DFT results

With r2SCAN+rVV10, we obtain for Zr_1 on Ir(100) (remark: this method missed its lab check on barriers) a minimum activation energy for surface diffusion by hopping of 1.077 eV and an E_exch, barrier for swapping with a top-layer atom of 1.705 eV. With DFT (PBEsol), we obtain for an adsorbed Sn monomer on fully F-capped Si(111) (one F per topmost Si) (remark: the same calculation in r2SCAN+rVV10 missed its lab check on barriers; the adatom is metastable, as it's lower once it enters or rearranges the surface; it may sink or react before it hops; an idealized termination) a minimum activation energy for surface diffusion by hopping of 0.164 eV. Calculations on Nb_1 on Ti(0001) with DFT (PBEsol) (remark: the same calculation in r2SCAN+rVV10 missed its lab check on barriers; the program warned about an electronic state; functionals disagree on its spin) yield a minimum activation energy for surface diffusion by hopping of 0.038 eV. Calculations on a single W adatom on Ta(110) with Sb in a quarter of its top layer with DFT (PBEsol) (remark: not checked against measurements; the adatom is metastable, as it's lower once it enters or rearranges the surface; it may sink or react before it hops; the adatom is partly embedded, or the surface buckles under it; the added element's arrangement is assumed) yield a minimum activation energy for surface diffusion by hopping of 1.316 eV.